Crystal  Symmetry  Case  Functional  Remark  Result
Ba4KP3O  I4/mcm  -  SevenNet-0 (machine-learned potential)  -  bulk modulus B 28 GPa
Fe2BiTiO6  R3  -2.25% uniaxial strain along [0001]  SevenNet-0 (machine-learned potential)  not the ground state  energy relative to the unstrained structure 1.923 meV/atom; uniaxial stress σ (positive in tension) -2.260 GPa